Relaxed structures from a DFT study of Al on Nb's site at the 1/2⟨111⟩ screw dislocation in Nb (Im-3m)

They can include metastable forms and reference structures, such as a clean host or a free molecule. Learned potentials proposed many of the starting structures, and made any amorphous part.

The defect in the dipole's cell (AlNb404), relaxed in PBEsol with the first 222 atoms held:
405
Lattice="20.0833 -20.8592 1.4861 20.0833 20.8592 -1.4861 0 0 8.5031" pbc="T T T"
Nb 20.99 17.399 -1.175
Nb 27.617 10.427 -0.593
Nb 15.645 8.146 -0.403
Nb 23.689 8.079 -0.38
Nb 15.648 12.7 -0.422
Nb 23.69 12.772 -0.394
Nb 19.711 10.424 -0.332
Nb 19.703 15.042 -0.294
Nb 34.175 3.365 -0.151
Nb 15.62 3.591 -0.241
Nb 6.013 5.881 -0.106
Nb 19.572 19.676 -0.13
Nb 10.142 3.651 0.221
Nb 36.981 -1.276 0.408
Nb 4.822 -1.022 0.353
Nb 26.309 8.07 0.441
Nb 26.31 12.783 0.428
Nb 14.277 5.873 0.534
Nb 14.278 10.423 0.451
Nb 11.457 -8.085 0.644
Nb 11.462 -3.385 0.558
Nb 18.362 8.129 0.621
Nb 22.372 10.425 0.586
Nb 18.365 12.718 0.604
Nb 22.359 15.099 0.624
Nb 8.775 1.329 0.714
Nb 36.821 3.387 0.676
Nb 4.669 3.598 0.686
Nb 18.322 17.317 0.713
Nb 7.535 -5.726 0.917
Nb 14.212 1.311 0.86
Nb 32.847 5.721 0.962
Nb 8.76 5.883 1.038
Nb 3.562 -3.392 1.203
Nb 7.447 -1.036 1.178
Nb 28.925 8.08 1.235
Nb 18.022 -15.104 1.255
Nb 12.903 8.155 1.34
Nb 14.072 -8.076 1.438
Nb 25.001 10.426 1.438
Nb 14.071 -12.788 1.451
Nb 35.56 1.017 1.526
Nb 3.401 1.272 1.47
Nb 12.898 3.611 1.486
Nb 17.011 10.423 1.508
Nb 24.991 15.132 1.475
Nb 17.003 5.857 1.586
Nb 21.045 8.102 1.573
Nb 21.047 12.747 1.558
Nb 17.01 14.989 1.551
Nb 10.149 -10.432 1.682
Nb 10.148 -5.739 1.67
Nb 10.145 -1.034 1.655
Nb 20.99 17.399 1.659
Nb 7.389 3.617 1.793
Nb 20.809 -19.681 2.008
Nb 6.207 -3.37 2.03
Nb 31.542 8.079 2.007
Nb 12.847 -1.041 2.131
Nb 20.678 -15.047 2.173
Nb 11.53 5.879 2.225
Nb 27.617 10.427 2.242
Nb 16.691 -12.777 2.273
Nb 2.158 -1.094 2.29
Nb 12.761 -5.727 2.421
Nb 38.224 1.089 2.424
Nb 6.077 1.315 2.434
Nb 15.645 8.146 2.431
Nb 15.648 12.7 2.413
Nb 23.69 12.772 2.44
Nb 12.764 -10.432 2.472
Nb 23.689 8.079 2.455
Nb 19.711 10.424 2.502
Nb 19.703 15.042 2.541
Nb 11.511 1.324 2.578
Nb 15.62 3.591 2.593
Nb 8.84 -8.084 2.707
Nb 34.175 3.365 2.683
Nb 6.013 5.881 2.729
Nb 19.572 19.676 2.705
Nb 8.831 -3.384 2.768
Nb 19.392 -17.403 3.054
Nb 10.142 3.651 3.055
Nb 15.39 -15.137 3.239
Nb 23.371 -14.994 3.162
Nb 36.981 -1.276 3.243
Nb 4.822 -1.022 3.187
Nb 15.38 -10.431 3.275
Nb 26.309 8.07 3.276
Nb 14.278 10.423 3.285
Nb 26.31 12.783 3.262
Nb 11.462 -3.385 3.392
Nb 14.277 5.873 3.369
Nb 22.372 10.425 3.42
Nb 18.365 12.718 3.439
Nb 11.457 -8.085 3.478
Nb 8.775 1.329 3.548
Nb 36.821 3.387 3.51
Nb 4.669 3.598 3.52
Nb 18.362 8.129 3.456
Nb 22.359 15.099 3.459
Nb 18.322 17.317 3.547
Nb 14.212 1.311 3.694
Nb 7.535 -5.726 3.752
Nb 32.847 5.721 3.796
Nb 8.76 5.883 3.872
Nb 22.059 -17.322 4
Nb 3.562 -3.392 4.038
Nb 7.447 -1.036 4.012
Nb 18.022 -15.104 4.089
Nb 28.925 8.08 4.069
Nb 12.903 8.155 4.175
Nb 14.071 -12.788 4.286
Nb 14.072 -8.076 4.272
Nb 3.401 1.272 4.305
Nb 12.898 3.611 4.321
Nb 17.011 10.423 4.342
Nb 25.001 10.426 4.272
Nb 24.991 15.132 4.309
Nb 35.56 1.017 4.36
Nb 17.003 5.857 4.421
Nb 21.044 8.102 4.407
Nb 21.047 12.747 4.392
Nb 17.01 14.989 4.386
Nb 10.149 -10.432 4.517
Nb 10.148 -5.739 4.504
Nb 10.145 -1.034 4.489
Nb 20.99 17.399 4.494
Nb 7.389 3.617 4.627
Nb 20.809 -19.681 4.843
Nb 31.542 8.079 4.841
Nb 6.207 -3.37 4.864
Nb 20.678 -15.047 5.007
Nb 12.847 -1.041 4.966
Nb 16.691 -12.777 5.107
Nb 2.158 -1.094 5.124
Nb 11.53 5.879 5.059
Nb 27.617 10.427 5.076
Nb 15.648 12.7 5.247
Nb 12.764 -10.432 5.306
Nb 12.761 -5.727 5.255
Nb 38.224 1.089 5.258
Nb 6.077 1.315 5.268
Nb 15.645 8.146 5.265
Nb 23.689 8.079 5.289
Nb 19.711 10.424 5.336
Nb 23.69 12.772 5.275
Nb 11.511 1.324 5.412
Nb 15.62 3.591 5.428
Nb 19.703 15.042 5.375
Nb 8.84 -8.084 5.541
Nb 34.175 3.365 5.518
Nb 19.572 19.676 5.539
Nb 8.831 -3.384 5.602
Nb 6.013 5.881 5.563
Nb 19.392 -17.404 5.888
Nb 10.142 3.651 5.89
Nb 23.371 -14.994 5.996
Nb 4.822 -1.022 6.022
Nb 15.39 -15.137 6.073
Nb 15.38 -10.431 6.11
Nb 36.981 -1.276 6.077
Nb 26.309 8.07 6.11
Nb 14.278 10.423 6.12
Nb 26.31 12.783 6.096
Nb 11.462 -3.385 6.226
Nb 14.277 5.873 6.203
Nb 11.457 -8.085 6.313
Nb 36.821 3.387 6.344
Nb 18.362 8.129 6.29
Nb 22.372 10.425 6.254
Nb 18.365 12.718 6.273
Nb 22.359 15.099 6.293
Nb 8.775 1.329 6.382
Nb 4.669 3.598 6.355
Nb 18.322 17.317 6.382
Nb 14.212 1.311 6.529
Nb 7.535 -5.726 6.586
Nb 32.847 5.721 6.63
Nb 8.76 5.883 6.706
Nb 22.059 -17.322 6.834
Nb 7.447 -1.036 6.847
Nb 18.022 -15.104 6.923
Nb 3.562 -3.392 6.872
Nb 28.925 8.08 6.903
Nb 12.903 8.155 7.009
Nb 14.071 -12.788 7.12
Nb 14.072 -8.075 7.106
Nb 3.401 1.272 7.139
Nb 25.001 10.426 7.107
Nb 24.991 15.132 7.143
Nb 35.56 1.017 7.195
Nb 12.898 3.611 7.155
Nb 21.045 8.102 7.242
Nb 17.011 10.423 7.177
Nb 21.047 12.747 7.226
Nb 17.01 14.989 7.22
Nb 10.148 -5.739 7.339
Nb 10.145 -1.034 7.324
Nb 17.003 5.857 7.255
Nb 10.149 -10.432 7.351
Nb 7.389 3.617 7.461
Nb 20.809 -19.681 7.677
Nb 6.207 -3.37 7.699
Nb 31.542 8.079 7.675
Nb 20.678 -15.047 7.841
Nb 12.847 -1.041 7.8
Nb 16.691 -12.777 7.942
Nb 11.53 5.879 7.894
Nb 2.158 -1.094 7.958
Nb 12.764 -10.432 8.14
Nb 12.761 -5.727 8.089
Nb 38.224 1.089 8.092
Nb 6.077 1.315 8.103
Nb 11.511 1.324 8.247
Nb 8.84 -8.084 8.375
Nb 8.831 -3.384 8.437
Nb 19.392 -17.403 8.723
Nb 23.371 -14.994 8.831
Nb 15.39 -15.137 8.907
Nb 15.38 -10.431 8.944
Nb 22.059 -17.322 9.669
Nb 11.529 10.426 -0.657
Nb 19.697 5.81 -0.26
Nb 23.645 3.395 -0.238
Nb 19.564 1.178 -0.063
Nb 15.476 -1.028 0.121
Nb 30.223 1.02 0.237
Nb 30.235 5.731 0.211
Nb 10.147 8.156 0.205
Nb 27.483 -3.64 0.392
Nb 26.293 3.363 0.589
Nb 32.932 1.029 0.701
Nb 22.357 5.756 0.655
Nb 31.619 -5.885 0.837
Nb 18.313 3.534 0.765
Nb 22.226 1.124 0.877
Nb 26.126 -1.357 0.987
Nb 18.145 -1.099 1.018
Nb 22.115 -3.531 1.095
Nb 18.039 -5.756 1.224
Nb 35.71 -3.6 1.191
Nb 31.593 -1.336 1.156
Nb 22.014 -12.721 1.276
Nb 18.01 -10.427 1.295
Nb 22.015 -8.147 1.272
Nb 26.102 -5.878 1.325
Nb 14.093 -3.373 1.292
Nb 28.918 3.37 1.324
Nb 12.91 12.697 1.32
Nb 26.103 -10.433 1.426
Nb 24.994 5.722 1.506
Nb 30.236 -8.162 1.668
Nb 30.238 -3.653 1.666
Nb 20.985 3.455 1.709
Nb 24.899 1.012 1.759
Nb 16.892 1.266 1.826
Nb 20.826 -1.187 1.946
Nb 31.548 3.374 1.949
Nb 34.367 -5.882 1.982
Nb 20.716 -5.803 2.131
Nb 24.758 -3.594 2.106
Nb 16.748 -3.395 2.116
Nb 28.835 -1.342 2.121
Nb 20.673 -10.423 2.215
Nb 11.528 10.426 2.177
Nb 24.729 -12.706 2.301
Nb 16.698 -8.083 2.26
Nb 24.74 -8.141 2.274
Nb 34.3 -1.319 2.276
Nb 27.622 5.717 2.294
Nb 28.855 -10.432 2.529
Nb 28.841 -5.884 2.475
Nb 27.528 1.024 2.582
Nb 23.647 3.396 2.603
Nb 19.697 5.81 2.573
Nb 19.564 1.175 2.776
Nb 32.988 -3.619 2.917
Nb 23.488 -1.275 2.902
Nb 19.403 -3.461 3.011
Nb 15.476 -1.028 2.955
Nb 30.235 5.732 3.045
Nb 10.149 8.153 3.039
Nb 19.344 -8.096 3.146
Nb 23.397 -5.849 3.143
Nb 30.222 1.019 3.071
Nb 19.333 -12.752 3.158
Nb 23.374 -10.421 3.21
Nb 15.393 -5.726 3.208
Nb 27.461 -3.626 3.234
Nb 27.473 -12.702 3.389
Nb 27.484 -8.17 3.368
Nb 26.291 3.359 3.421
Nb 32.93 1.029 3.535
Nb 22.357 5.755 3.491
Nb 18.314 3.533 3.602
Nb 31.614 -5.884 3.672
Nb 22.233 1.101 3.701
Nb 26.148 -1.326 3.839
Nb 22.089 -3.531 3.942
Nb 18.148 -1.097 3.85
Nb 35.711 -3.6 4.026
Nb 31.589 -1.34 3.987
Nb 22.014 -12.719 4.112
Nb 18.011 -10.427 4.131
Nb 22.025 -8.128 4.095
Nb 18.037 -5.758 4.056
Nb 14.089 -3.373 4.126
Nb 26.103 -5.876 4.167
Nb 28.921 3.376 4.159
Nb 12.909 12.696 4.153
Nb 26.1 -10.432 4.256
Nb 24.995 5.722 4.338
Nb 30.242 -8.16 4.498
Nb 30.225 -3.654 4.493
Nb 20.985 3.455 4.544
Nb 24.901 1.017 4.601
Nb 16.89 1.265 4.659
Nb 34.365 -5.881 4.817
Nb 20.823 -1.189 4.792
Nb 31.55 3.375 4.782
Nb 16.744 -3.394 4.95
Nb 20.716 -5.794 4.989
Nb 24.768 -3.593 4.968
Nb 28.84 -1.347 4.976
Nb 11.53 10.424 5.012
Nb 24.732 -12.705 5.133
Nb 20.674 -10.418 5.052
Nb 16.697 -8.081 5.092
Nb 24.741 -8.137 5.119
Nb 34.299 -1.32 5.11
Nb 27.623 5.719 5.128
Nb 28.839 -5.884 5.32
Nb 28.855 -10.431 5.364
Nb 27.538 1.039 5.407
Nb 23.643 3.391 5.433
Nb 19.699 5.807 5.408
Nb 19.567 1.177 5.607
Nb 23.491 -1.268 5.742
Nb 32.982 -3.618 5.752
Nb 19.388 -3.459 5.836
Nb 15.475 -1.028 5.79
Nb 30.229 1.023 5.903
Nb 30.236 5.731 5.879
Nb 10.149 8.154 5.872
Nb 19.335 -12.749 5.992
Nb 23.369 -10.423 6.042
Nb 19.347 -8.098 5.979
Nb 23.42 -5.82 5.994
Nb 15.392 -5.726 6.044
Nb 27.431 -3.624 6.085
Nb 27.473 -12.703 6.224
Nb 27.5 -8.189 6.191
Nb 26.294 3.365 6.257
Nb 22.358 5.756 6.324
Nb 32.932 1.031 6.37
Nb 18.312 3.533 6.434
Nb 31.618 -5.885 6.506
Nb 22.241 1.087 6.545
Nb 26.151 -1.297 6.681
Nb 18.145 -1.098 6.689
Nb 22.081 -3.516 6.785
Nb 31.591 -1.338 6.821
Nb 22.014 -12.721 6.946
Nb 22.037 -8.108 6.936
Nb 18.035 -5.755 6.893
Nb 35.71 -3.6 6.859
Nb 18.01 -10.427 6.964
Nb 26.12 -5.927 6.999
Nb 14.091 -3.373 6.96
Nb 28.921 3.374 6.995
Nb 12.909 12.697 6.988
Nb 26.102 -10.435 7.094
Nb 24.996 5.721 7.173
Nb 30.24 -8.163 7.338
Nb 30.212 -3.656 7.327
Nb 24.899 1.028 7.431
Nb 20.983 3.459 7.371
Nb 16.89 1.266 7.493
Nb 20.814 -1.176 7.621
Nb 31.549 3.376 7.618
Nb 34.368 -5.881 7.651
Nb 20.707 -5.804 7.812
Al 24.798 -3.581 7.789
Nb 16.745 -3.396 7.789
Nb 28.854 -1.335 7.8
Nb 20.67 -10.425 7.878
Nb 24.744 -8.155 7.949
Nb 16.697 -8.082 7.927
Nb 34.3 -1.32 7.944
Nb 24.731 -12.707 7.968
Nb 27.624 5.719 7.963
Nb 28.858 -10.437 8.204
Nb 28.85 -5.893 8.15
Nb 27.517 1.014 8.252
Nb 32.986 -3.618 8.585
Nb 23.463 -1.236 8.572
Nb 19.427 -3.461 8.672
Nb 19.334 -12.751 8.827
Nb 19.344 -8.103 8.812
Nb 23.401 -5.872 8.805
Nb 23.37 -10.425 8.874
Nb 15.393 -5.727 8.877
Nb 27.476 -8.159 9.028
Nb 27.473 -12.703 9.058

The defect in the dipole's cell (AlNb404), relaxed in PBEsol with the first 222 atoms held:
405
Lattice="20.0833 -20.8592 1.4861 20.0833 20.8592 -1.4861 0 0 8.5031" pbc="T T T"
Nb 20.99 17.399 -1.175
Nb 11.526 10.426 -0.655
Nb 15.645 8.146 -0.403
Nb 15.648 12.7 -0.422
Nb 19.699 5.807 -0.261
Nb 19.711 10.424 -0.332
Nb 19.703 15.042 -0.294
Nb 15.62 3.591 -0.241
Nb 19.57 1.177 -0.067
Nb 6.013 5.881 -0.106
Nb 19.572 19.676 -0.13
Nb 15.473 -1.025 0.122
Nb 10.142 3.651 0.221
Nb 10.147 8.156 0.206
Nb 27.484 -3.616 0.392
Nb 4.822 -1.022 0.353
Nb 14.277 5.873 0.534
Nb 14.278 10.423 0.451
Nb 18.362 8.129 0.621
Nb 18.365 12.718 0.604
Nb 22.359 15.099 0.624
Nb 8.775 1.329 0.714
Nb 4.669 3.598 0.686
Nb 18.322 17.317 0.713
Nb 31.622 -5.887 0.841
Nb 18.316 3.533 0.764
Nb 22.243 1.089 0.862
Nb 14.212 1.311 0.86
Nb 18.139 -1.093 1.017
Nb 8.76 5.883 1.038
Nb 22.065 -3.538 1.114
Nb 35.714 -3.602 1.193
Nb 3.562 -3.392 1.203
Nb 7.447 -1.036 1.178
Nb 22.019 -8.134 1.258
Nb 26.105 -5.878 1.344
Nb 12.903 8.155 1.34
Nb 12.908 12.694 1.323
Nb 26.103 -10.428 1.428
Nb 3.401 1.272 1.47
Nb 12.898 3.611 1.486
Nb 17.011 10.423 1.508
Nb 17.003 5.857 1.586
Nb 21.047 12.747 1.558
Nb 17.01 14.989 1.551
Nb 30.235 -8.16 1.673
Nb 30.24 -3.655 1.658
Nb 10.145 -1.034 1.655
Nb 20.987 3.453 1.705
Nb 20.99 17.399 1.659
Nb 16.892 1.268 1.823
Nb 7.389 3.617 1.793
Nb 20.811 -1.182 1.946
Nb 20.809 -19.681 2.008
Nb 34.369 -5.885 1.985
Nb 20.682 -5.812 2.14
Nb 24.762 -3.595 2.12
Nb 12.847 -1.041 2.131
Nb 11.53 5.879 2.225
Nb 11.526 10.426 2.18
Nb 24.733 -12.705 2.3
Nb 24.736 -8.151 2.282
Nb 2.158 -1.094 2.29
Nb 6.077 1.315 2.434
Nb 15.645 8.146 2.431
Nb 15.648 12.7 2.413
Nb 28.855 -10.43 2.534
Nb 28.852 -5.884 2.488
Nb 19.711 10.424 2.502
Nb 19.703 15.042 2.541
Nb 11.511 1.324 2.578
Nb 15.62 3.591 2.593
Nb 19.699 5.807 2.573
Nb 6.013 5.881 2.729
Nb 19.572 19.676 2.705
Nb 19.57 1.177 2.767
Nb 32.993 -3.622 2.92
Nb 23.49 -1.273 2.89
Nb 19.394 -3.457 3.008
Nb 15.473 -1.025 2.956
Nb 10.147 8.156 3.04
Nb 23.378 -5.862 3.127
Nb 10.142 3.651 3.055
Nb 23.371 -14.994 3.162
Nb 23.37 -10.428 3.205
Nb 27.484 -3.616 3.227
Nb 4.822 -1.022 3.187
Nb 14.278 10.423 3.285
Nb 27.473 -12.699 3.39
Nb 27.478 -8.159 3.373
Nb 14.277 5.873 3.369
Nb 18.365 12.718 3.439
Nb 8.775 1.329 3.548
Nb 4.669 3.598 3.52
Nb 18.362 8.129 3.456
Nb 22.359 15.099 3.459
Nb 18.322 17.317 3.547
Nb 18.316 3.533 3.599
Nb 31.622 -5.887 3.676
Nb 22.243 1.089 3.696
Nb 14.212 1.311 3.694
Nb 22.065 -3.538 3.949
Nb 18.139 -1.093 3.851
Nb 8.76 5.883 3.872
Nb 22.059 -17.322 4
Nb 35.714 -3.602 4.027
Nb 3.562 -3.392 4.038
Nb 7.447 -1.036 4.012
Nb 22.019 -8.134 4.092
Nb 26.105 -5.878 4.179
Nb 12.903 8.155 4.175
Nb 12.908 12.694 4.157
Nb 26.103 -10.428 4.262
Nb 3.401 1.272 4.305
Nb 12.898 3.611 4.321
Nb 17.011 10.423 4.342
Nb 17.003 5.857 4.421
Nb 21.047 12.747 4.392
Nb 17.01 14.989 4.386
Nb 30.235 -8.16 4.508
Nb 30.24 -3.655 4.492
Nb 10.145 -1.034 4.489
Nb 20.987 3.453 4.539
Nb 20.99 17.399 4.494
Nb 7.389 3.617 4.627
Nb 16.892 1.268 4.657
Nb 20.809 -19.681 4.843
Nb 34.369 -5.885 4.819
Nb 20.811 -1.182 4.78
Nb 20.682 -5.812 4.975
Nb 24.762 -3.596 4.954
Nb 12.847 -1.041 4.966
Nb 11.526 10.426 5.014
Nb 24.733 -12.705 5.135
Nb 24.736 -8.151 5.116
Nb 2.158 -1.094 5.124
Nb 11.53 5.879 5.059
Nb 15.648 12.7 5.247
Nb 28.852 -5.884 5.322
Nb 6.077 1.315 5.268
Nb 15.645 8.146 5.265
Nb 19.711 10.424 5.336
Nb 28.855 -10.43 5.368
Nb 11.511 1.324 5.412
Nb 15.62 3.591 5.428
Nb 19.699 5.807 5.407
Nb 19.703 15.042 5.375
Nb 19.572 19.676 5.539
Nb 19.57 1.177 5.602
Nb 6.013 5.881 5.563
Nb 23.49 -1.273 5.725
Nb 32.993 -3.622 5.755
Nb 19.394 -3.457 5.843
Nb 15.473 -1.025 5.79
Nb 10.142 3.651 5.89
Nb 10.147 8.156 5.874
Nb 23.371 -14.994 5.996
Nb 23.37 -10.427 6.039
Nb 23.378 -5.862 5.961
Nb 4.822 -1.022 6.022
Nb 27.484 -3.616 6.061
Nb 14.278 10.423 6.12
Nb 27.473 -12.699 6.225
Nb 27.478 -8.159 6.207
Nb 14.277 5.873 6.203
Nb 18.362 8.129 6.29
Nb 18.365 12.718 6.273
Nb 22.359 15.099 6.293
Nb 8.775 1.329 6.382
Nb 18.316 3.533 6.433
Nb 4.669 3.598 6.355
Nb 18.322 17.317 6.382
Nb 31.622 -5.887 6.51
Nb 22.243 1.089 6.53
Nb 14.212 1.311 6.529
Nb 18.139 -1.093 6.686
Nb 8.76 5.883 6.706
Nb 22.059 -17.322 6.834
Nb 22.065 -3.538 6.783
Nb 7.447 -1.036 6.847
Nb 22.019 -8.134 6.926
Nb 35.714 -3.602 6.861
Nb 3.562 -3.392 6.872
Nb 26.105 -5.878 7.013
Nb 12.903 8.155 7.009
Nb 12.908 12.694 6.991
Nb 26.103 -10.428 7.097
Nb 3.401 1.272 7.139
Nb 12.898 3.611 7.155
Nb 17.011 10.423 7.177
Nb 21.047 12.747 7.226
Nb 17.01 14.989 7.22
Nb 30.235 -8.16 7.342
Nb 30.24 -3.655 7.327
Nb 10.145 -1.034 7.324
Nb 17.003 5.857 7.255
Nb 20.987 3.453 7.373
Nb 16.892 1.268 7.491
Nb 7.389 3.617 7.461
Nb 20.811 -1.182 7.614
Nb 20.809 -19.681 7.677
Nb 34.369 -5.885 7.653
Nb 20.682 -5.812 7.809
Nb 24.762 -3.595 7.789
Nb 12.847 -1.041 7.8
Nb 11.53 5.879 7.894
Nb 24.733 -12.705 7.969
Nb 24.736 -8.151 7.951
Nb 2.158 -1.094 7.958
Nb 6.077 1.315 8.103
Nb 28.855 -10.43 8.202
Nb 28.852 -5.884 8.157
Nb 11.511 1.324 8.247
Nb 32.993 -3.622 8.589
Nb 23.49 -1.273 8.559
Nb 19.394 -3.457 8.677
Nb 23.371 -14.994 8.831
Nb 23.378 -5.862 8.795
Nb 23.37 -10.427 8.874
Nb 27.478 -8.159 9.042
Nb 27.473 -12.699 9.059
Nb 22.059 -17.322 9.669
Nb 27.608 10.424 -0.603
Nb 23.679 8.08 -0.378
Nb 23.689 12.776 -0.398
Nb 34.167 3.392 -0.149
Nb 30.241 1.042 0.224
Nb 30.215 5.746 0.202
Nb 36.978 -1.275 0.409
Nb 26.309 8.073 0.422
Nb 26.312 12.782 0.422
Nb 11.458 -8.107 0.643
Nb 11.462 -3.391 0.558
Nb 26.295 3.368 0.579
Nb 22.369 10.428 0.583
Nb 32.933 1.046 0.702
Nb 36.82 3.388 0.682
Nb 22.354 5.75 0.651
Nb 7.54 -5.73 0.913
Nb 32.835 5.772 0.939
Nb 26.171 -1.314 1.017
Nb 18.022 -5.757 1.226
Nb 31.606 -1.327 1.167
Nb 28.931 8.081 1.205
Nb 18.031 -15.109 1.261
Nb 22.019 -12.723 1.278
Nb 18.017 -10.424 1.299
Nb 14.086 -3.375 1.293
Nb 28.915 3.377 1.327
Nb 14.061 -8.101 1.436
Nb 24.998 10.429 1.43
Nb 14.129 -12.787 1.475
Nb 35.554 1.025 1.526
Nb 24.99 5.72 1.494
Nb 24.995 15.132 1.473
Nb 21.044 8.103 1.572
Nb 10.133 -10.448 1.678
Nb 10.15 -5.749 1.67
Nb 24.911 1.021 1.755
Nb 31.551 3.416 1.936
Nb 6.209 -3.372 2.031
Nb 31.549 8.078 1.99
Nb 16.735 -3.394 2.119
Nb 28.874 -1.324 2.13
Nb 20.682 -15.05 2.175
Nb 20.674 -10.427 2.214
Nb 27.625 10.419 2.224
Nb 16.731 -12.776 2.297
Nb 16.691 -8.086 2.264
Nb 34.302 -1.315 2.279
Nb 27.627 5.732 2.275
Nb 12.753 -10.482 2.447
Nb 12.759 -5.739 2.419
Nb 38.22 1.089 2.425
Nb 23.687 8.08 2.446
Nb 23.691 12.776 2.437
Nb 27.541 1.038 2.578
Nb 23.645 3.383 2.59
Nb 8.836 -8.078 2.712
Nb 34.171 3.376 2.688
Nb 8.833 -3.387 2.768
Nb 19.392 -17.405 3.06
Nb 19.337 -8.106 3.146
Nb 30.244 1.045 3.059
Nb 30.237 5.757 3.05
Nb 15.385 -15.127 3.246
Nb 19.335 -12.752 3.162
Nb 15.384 -5.734 3.211
Nb 36.978 -1.276 3.242
Nb 15.374 -10.439 3.282
Nb 26.296 8.072 3.265
Nb 26.316 12.776 3.26
Nb 11.461 -3.391 3.393
Nb 26.299 3.373 3.415
Nb 22.37 10.427 3.415
Nb 11.455 -8.119 3.466
Nb 32.931 1.048 3.535
Nb 36.816 3.394 3.514
Nb 22.355 5.752 3.484
Nb 7.54 -5.73 3.752
Nb 32.843 5.745 3.788
Nb 26.172 -1.315 3.851
Nb 31.607 -1.325 4.002
Nb 28.927 8.081 4.048
Nb 18.026 -15.109 4.102
Nb 22.02 -12.723 4.111
Nb 18.013 -10.424 4.14
Nb 18.021 -5.757 4.061
Nb 14.087 -3.376 4.126
Nb 28.925 3.39 4.15
Nb 14.069 -12.787 4.308
Nb 14.068 -8.082 4.275
Nb 24.987 5.715 4.324
Nb 24.998 10.433 4.26
Nb 24.995 15.131 4.308
Nb 35.557 1.021 4.361
Nb 21.04 8.103 4.405
Nb 10.154 -10.454 4.523
Nb 10.153 -5.75 4.506
Nb 24.912 1.021 4.589
Nb 31.552 3.415 4.79
Nb 6.209 -3.37 4.865
Nb 31.532 8.08 4.851
Nb 20.68 -15.048 5.011
Nb 16.735 -3.391 4.953
Nb 28.873 -1.322 4.964
Nb 16.703 -12.776 5.12
Nb 20.673 -10.428 5.05
Nb 16.688 -8.09 5.094
Nb 34.301 -1.316 5.113
Nb 27.625 5.732 5.119
Nb 27.624 10.419 5.069
Nb 12.761 -10.454 5.296
Nb 12.757 -5.739 5.253
Nb 38.221 1.089 5.259
Nb 23.689 8.08 5.283
Nb 23.691 12.773 5.269
Nb 27.542 1.045 5.413
Nb 23.645 3.385 5.423
Nb 8.845 -8.091 5.536
Nb 34.182 3.363 5.511
Nb 8.834 -3.388 5.604
Nb 19.391 -17.407 5.891
Nb 30.239 1.043 5.892
Nb 30.243 5.786 5.901
Nb 19.335 -12.752 6
Nb 19.336 -8.104 5.977
Nb 15.385 -5.729 6.045
Nb 15.383 -15.126 6.092
Nb 15.372 -10.44 6.127
Nb 36.977 -1.275 6.076
Nb 26.272 8.07 6.089
Nb 26.313 12.782 6.091
Nb 11.462 -3.391 6.226
Nb 26.296 3.369 6.248
Nb 11.46 -8.119 6.323
Nb 22.354 5.751 6.319
Nb 22.368 10.428 6.251
Nb 32.932 1.042 6.369
Nb 36.819 3.388 6.35
Nb 7.541 -5.734 6.586
Nb 32.863 5.732 6.634
Nb 26.172 -1.314 6.685
Nb 31.605 -1.325 6.836
Nb 18.026 -15.106 6.932
Nb 22.017 -12.723 6.944
Nb 18.022 -5.758 6.895
Nb 28.872 8.084 6.882
Nb 18.012 -10.427 6.97
Nb 14.086 -3.375 6.962
Nb 28.93 3.407 6.986
Nb 14.078 -8.068 7.098
Nb 24.994 10.432 7.1
Nb 24.994 15.133 7.142
Nb 14.057 -12.787 7.155
Nb 35.556 1.02 7.199
Nb 24.984 5.716 7.165
Nb 21.042 8.103 7.238
Nb 10.15 -5.751 7.34
Nb 10.162 -10.482 7.372
Nb 24.911 1.02 7.424
Nb 31.552 3.4 7.614
Nb 6.209 -3.372 7.699
Al 31.549 8.073 7.67
Nb 20.682 -15.05 7.844
Nb 16.735 -3.393 7.786
Nb 28.873 -1.324 7.799
Nb 20.674 -10.427 7.882
Nb 16.691 -8.086 7.932
Nb 34.302 -1.316 7.949
Nb 16.689 -12.777 7.962
Nb 27.611 5.727 7.951
Nb 12.783 -10.442 8.142
Nb 12.759 -5.737 8.089
Nb 38.222 1.087 8.094
Nb 27.541 1.04 8.244
Nb 23.645 3.384 8.259
Nb 8.853 -8.11 8.375
Nb 8.834 -3.387 8.437
Nb 19.393 -17.407 8.726
Nb 19.344 -12.752 8.823
Nb 19.338 -8.105 8.812
Nb 15.4 -15.132 8.921
Nb 15.386 -5.729 8.884
Nb 15.389 -10.434 8.955
